Calculated properties

cleavage of the Si–N bond of the silicon nitride cluster model Si(NH2)2(OH)-NHSiH3 by H3PO4 in aqueous solution, microsolvated by 6 extra waters, 1 mol/L etchant, associative route / r2SCAN-D4/SMD//B3LYP-D4 (remark: this method missed its lab check) / ΔG(separated reactants → adduct IM3) at 25 °C -41.9 kJ mol⁻¹ / Gibbs free energy change at 25 °C from the separated reactants to transition state 4 (H-transfer step) -43.0 kJ mol⁻¹ / ΔG of adduct intermediate IM4 with respect to the separate reactants at 25 °C -41.3 kJ mol⁻¹ / ΔG(TS5) vs. separated reactants (2 H transfers, 25 °C) -41.0 kJ mol⁻¹ / ΔG for forming the fifth intermediate, an adduct, from the separate reactants at 25 °C -72.2 kJ mol⁻¹ / Gibbs free energy of TS6 (Si-N bond cleavage) relative to the separated reactants at 25 °C -53.0 kJ mol⁻¹
attack of HF2⁻ on SiF3-OZr(OH)3 (a cluster representing zirconium silicate) that breaks the Si–O bond in water, microsolvated by 3 extra waters, 1 mol/L etchant, associative route / LC-ωPBE-D3(BJ)/SMD//B3LYP-D4 (remark: this method missed its lab check; includes the metal's uptake of water; the metal may hold too few waters; forms with a further bridge, which can be much lower, were left out) / ΔG(separated reactants → adduct IM3) at 25 °C -78.5 kJ mol⁻¹ / ΔG(TS4) vs. separated reactants (Si–O cleavage, 25 °C) -19.6 kJ mol⁻¹ / Gibbs energy ΔG of the post-reactive complex relative to the reactants at infinite separation (25 °C) -39.2 kJ mol⁻¹
aqueous Zr(OH)3-OZr(OH)3 + HF reaction (Zr–O cleavage, ZrO2 cluster model), 1 M etchant, 4 more waters treated explicitly, bond from the metal to the incoming group forms first / ωB97M-V/C-PCM//B3LYP-D4 (remark: this method missed its lab check; includes the metal's uptake of water; the metal may hold too few waters; forms with a further bridge, which can be much lower, were left out) / G(INT3) − G(separated reactants) at 25 °C with the bond intact and a new non-water group bound to the metal -120.1 kJ mol⁻¹ / ΔG(TS4) vs. separated reactants (Zr–O cleavage, 25 °C) -120.9 kJ mol⁻¹ / Gibbs energy ΔG of the post-reactive complex relative to the reactants at infinite separation (25 °C) -161.7 kJ mol⁻¹
the aqueous cleavage of the Si-O bond of SiF3-OSiH3 (a cluster model of SiO2) by H2O2 (keeping its O-O bond), 3 further explicit waters, etchant at 1 mol/L, associative path / DLPNO-CCSD(T)/CBS//B3LYP-D4 plus ωB97M-V/SMD solvation (remark: this method missed its lab check) / ΔG(separated reactants → adduct IM3) at 25 °C 62.6 kJ mol⁻¹ / ΔG(TS4) vs. separated reactants (Si–O cleavage, 25 °C) 74.8 kJ mol⁻¹ / Gibbs energy ΔG of the post-reactive complex relative to the reactants at infinite separation (25 °C) 61.0 kJ mol⁻¹
hydrolytic Si–N scission mediated by aqueous NH3 in a Si(NH2)F2-NHSiH3 cluster representing silicon nitride, microsolvated by 3 extra waters, 1 mol/L etchant, associative route / ωB97M-V/SMD//B3LYP-D4 (remark: this method missed its lab check) / ΔG(separated reactants → adduct IM3) at 25 °C -0.5 kJ mol⁻¹ / ΔG of adduct intermediate IM4 with respect to the separate reactants at 25 °C -6.0 kJ mol⁻¹ / ΔG for forming the fifth intermediate, an adduct, from the separate reactants at 25 °C -32.9 kJ mol⁻¹ / Gibbs free energy of TS6 (Si-N bond cleavage) relative to the separated reactants at 25 °C -16.1 kJ mol⁻¹ / Gibbs energy ΔG of the post-reactive complex relative to the reactants at infinite separation (25 °C) -46.6 kJ mol⁻¹
reaction Si(OH)F2-OSi(OH)3 + HO2⁻ (aq, Si-O cleavage, anion O-O bond kept, SiO2 cluster model), microsolvated by 3 extra waters, 1 mol/L etchant, associative route / ωB97M-V/SMD//B3LYP-D4 (remark: this method missed its lab check) / ΔG(separated reactants → adduct IM3) at 25 °C 2.3 kJ mol⁻¹ / Gibbs energy ΔG of the post-reactive complex relative to the reactants at infinite separation (25 °C) -42.3 kJ mol⁻¹
Ge–O bond cleavage in Ge(OH)F2-OSiH3, a cluster model of oxidized SiGe, via acidic hydrolysis with H3O⁺ in aqueous solution, microsolvated by 3 extra waters, 1 mol/L etchant, associative route / ωB97M-V/C-PCM//B3LYP-D4 (remark: this method missed its lab check; probably too high, as the hydronium must stay beside the bond) / ΔG(separated reactants → adduct IM3) at 25 °C 40.4 kJ mol⁻¹ / ΔG(TS4) vs. separated reactants (Ge–O cleavage, 25 °C) 60.3 kJ mol⁻¹ / Gibbs energy ΔG of the post-reactive complex relative to the reactants at infinite separation (25 °C) 56.2 kJ mol⁻¹
the aqueous cleavage of the Si-H bond of SiH2(NH2)-H (a cluster model of hydrogen-rich nitride or polysilazane) by OH⁻, 3 further explicit waters, etchant at 1 mol/L, associative path / ωB97M-V/C-PCM//B3LYP-D4 (remark: this method missed its lab check) / ΔG(separated reactants → adduct IM3) at 25 °C 7.2 kJ mol⁻¹ / ΔG(TS4) vs. separated reactants (Si–H cleavage, 25 °C) 42.2 kJ mol⁻¹ / free energy of the fourth intermediate referenced to the isolated reactants, bond broken with a new group on the centre, T = 25 °C 4.7 kJ mol⁻¹ / Gibbs energy of the fifth transition state relative to the separated reactants (Si-N breaks and 2 H transfers, 25 °C) 10.2 kJ/mol / Gibbs energy ΔG of the post-reactive complex relative to the reactants at infinite separation (25 °C) -79.3 kJ mol⁻¹
Ti-O cleavage reaction in the wet etch of Ti silicate by aqueous HF2⁻ (model cluster Ti(OH)3-OSi(OH)3), 1 M etchant, 3 more waters treated explicitly, bond from the metal to the incoming group forms first / ωB97M-V/SMD//B3LYP-D4 (remark: this method missed its lab check; includes the metal's uptake of water; the metal may hold too few waters; forms with a further bridge, which can be much lower, were left out) / G(INT3) − G(separated reactants) at 25 °C with the bond intact and a new non-water group bound to the metal -42.5 kJ mol⁻¹ / ΔG(TS4) vs. separated reactants (Ti–O cleavage, 25 °C) -34.6 kJ mol⁻¹ / Gibbs energy ΔG of the post-reactive complex relative to the reactants at infinite separation (25 °C) -44.4 kJ mol⁻¹
Al–O bond cleavage in the aluminum silicate cluster model Al(OH)2(H2O)–OSi(OH)3 by aqueous H2O2 with the reagent's O–O bond left intact, 1 M etchant, 3 more waters treated explicitly, bond from the metal to the incoming group forms first / ωB97M-V/C-PCM//B3LYP-D4 (remark: this method missed its lab check; includes the metal's uptake of water; the metal may hold too few waters; forms with a further bridge, which can be much lower, were left out) / G(INT3) − G(separated reactants) at 25 °C with the bond intact and a new non-water group bound to the metal 19.0 kJ mol⁻¹ / ΔG(TS4) vs. separated reactants (Al–O cleavage, 25 °C) 37.5 kJ mol⁻¹
Nb–O bond cleavage in NbO(OH)2-ONbO(OH)2 (a cluster model of Nb2O5) by H2O2 in aqueous solution with the reagent's O–O bond left intact, 1 M etchant, 3 more waters treated explicitly, bond from the metal to the incoming group forms first / ωB97M-V/SMD//B3LYP-D4 (remark: this method missed its lab check; includes the metal's uptake of water; the metal may hold too few waters; forms with a further bridge, which can be much lower, were left out) / G(INT3) − G(separated reactants) at 25 °C with the bond intact and a new non-water group bound to the metal -54.5 kJ mol⁻¹ / Gibbs energy ΔG of the post-reactive complex relative to the reactants at infinite separation (25 °C) -26.2 kJ mol⁻¹
the aqueous cleavage of the Si-N bond of Si(NH2)F2-NHSiH3 (a cluster model of silicon nitride) by HO2⁻ (keeping its O-O bond), 3 further explicit waters, etchant at 1 mol/L, associative path / ωB97M-V/SMD//B3LYP-D4 (remark: this method missed its lab check) / ΔG(separated reactants → adduct IM3) at 25 °C -45.3 kJ mol⁻¹ / Gibbs free energy change at 25 °C from the separated reactants to transition state 4 (H-transfer step) -23.8 kJ mol⁻¹ / ΔG of adduct intermediate IM4 with respect to the separate reactants at 25 °C -35.9 kJ mol⁻¹ / ΔG(TS5, Si-N breaking) at 25 °C relative to separated reactants -10.2 kJ mol⁻¹ / Gibbs energy ΔG of the post-reactive complex relative to the reactants at infinite separation (25 °C) -49.9 kJ mol⁻¹
the aqueous cleavage of the Si-O bond of SiF3-OTi(OH)3 (a cluster model of a silicate of Ti) by HF2⁻, 3 further explicit waters, etchant at 1 mol/L, associative path / PBE0-D3(BJ)/SMD//B3LYP-D4 (remark: this method missed its lab check; includes the metal's uptake of water; the metal may hold too few waters; forms with a further bridge, which can be much lower, were left out) / ΔG(separated reactants → adduct IM3) at 25 °C -32.8 kJ mol⁻¹ / ΔG(TS4) vs. separated reactants (Si–O cleavage, 25 °C) 9.6 kJ mol⁻¹ / Gibbs energy ΔG of the post-reactive complex relative to the reactants at infinite separation (25 °C) -19.4 kJ mol⁻¹
F⁻/NH4⁺ attack on the Si–N bond of Si(OSiH3)2(NH2)–NHSiH3 (SiON cluster model) in water, extra explicit H2O: 3, etchant: 1 mol/L, preassociated, mechanism: associative / LC-ωPBE-D3(BJ)/SMD//B3LYP-D4 (remark: this method missed its lab check) / ΔG(separated reactants → adduct IM3) at 25 °C 27.3 kJ mol⁻¹ / Gibbs free energy change at 25 °C from the separated reactants to transition state 4 (H-transfer step) 30.6 kJ mol⁻¹ / ΔG of adduct intermediate IM4 with respect to the separate reactants at 25 °C 21.7 kJ mol⁻¹ / Gibbs energy of the hydrogen-transfer transition state TS5 referenced to infinitely separated reactants at 25 °C 22.9 kJ mol⁻¹ / ΔG for forming the fifth intermediate, an adduct, from the separate reactants at 25 °C -5.5 kJ mol⁻¹ / Gibbs free energy of TS6 (Si-N bond cleavage) relative to the separated reactants at 25 °C 14.0 kJ mol⁻¹
Si–N bond scission in aqueous SiF3-N(CH3)2, a molecular model of SiCN, by H2O with the aid of H3PO4, microsolvated by 3 extra waters, 1 mol/L etchant, associative route / ωB97M-V/C-PCM//B3LYP-D4 (remark: this method missed its lab check) / ΔG(separated reactants → adduct IM3) at 25 °C -49.4 kJ mol⁻¹ / Gibbs energy ΔG of the post-reactive complex relative to the reactants at infinite separation (25 °C) -86.1 kJ mol⁻¹
attack of OH⁻ on SiF3-OGa(OH)2(H2O) (a cluster representing gallium silicate) that breaks the Si–O bond in water, microsolvated by 3 extra waters, 1 mol/L etchant, associative route / ωB97M-V/SMD//B3LYP-D4 (remark: this method missed its lab check; includes the metal's uptake of water; the metal may hold too few waters; forms with a further bridge, which can be much lower, were left out) / ΔG(separated reactants → adduct IM3) at 25 °C -70.5 kJ mol⁻¹ / Gibbs energy ΔG of the post-reactive complex relative to the reactants at infinite separation (25 °C) -70.6 kJ mol⁻¹
combined attack by H3PO4(aq) and H3O⁺(aq) on the SiON model cluster Si(NH2)(OH)2-OSiH3 with rupture of the Si–O bond, extra explicit H2O: 3, etchant: 1 mol/L, preassociated, mechanism: associative / LC-ωPBE-D3(BJ)/SMD//B3LYP-D4 (remark: this method missed its lab check) / ΔG(separated reactants → adduct IM3) at 25 °C -14.2 kJ mol⁻¹ / TS4 free energy referenced to the infinitely separated reactants (Si–O bond rupture and H transfer, 25 °C) 16.5 kJ mol⁻¹ / ΔG of adduct intermediate IM4 with respect to the separate reactants at 25 °C -35.8 kJ mol⁻¹ / Gibbs energy of the hydrogen-transfer transition state TS5 referenced to infinitely separated reactants at 25 °C -2.4 kJ mol⁻¹ / ΔG for forming the fifth intermediate, an adduct, from the separate reactants at 25 °C 1.3 kJ mol⁻¹ / Gibbs free energy of TS6 (Si-O bond cleavage) relative to the separated reactants at 25 °C 8.9 kJ mol⁻¹
aqueous cleavage of the Si-Si bond of SiF3-SiF3 (a cluster model of silicon) by water, associative mechanism, in pure water, 3 extra water molecules treated explicitly / LC-ωPBE-D3(BJ)/SMD//B3LYP-D4 (remark: this method missed its lab check) / relative free energy ΔG of the bond-cleaved intermediate Int3 bearing a new group on the centre at 25 °C (separated reactants taken as zero) 34.7 kJ mol⁻¹ / Gibbs energy ΔG of the post-reactive complex relative to the reactants at infinite separation (25 °C) -112.6 kJ mol⁻¹